- α-cristobalite SiO2(101) with 4.9 single silanols per nm², band of the rock of CH3 bonded to N (mixed with the antisymmetric N-C stretch of CH3 bonded to N; the 3rd highest in wavenumber of 3 such; 6 modes per cell) at the reacting site after the step O-H* + HfCp(NMe2)3 → O-Hf(NMe2)3* + CpH, 1.6 nm² cell: r2SCAN+rVV10 (remark: such values missed their lab check in r2SCAN+rVV10; the product may have lower forms) intensity-weighted band center in the harmonic approximation 1068 cm⁻¹, harmonic frequency with H replaced by D 825 cm⁻¹